DFT results

At the r²SCAN level, Ti2V2Al (I4/mmm, no. 139) shows a N(EF) of 0.83 per eV per atom.
According to r2SCAN+rVV10, Hg3UTe2Cl6 (P21/c) has an on-site magnetic moment m_U of 1.88 μB.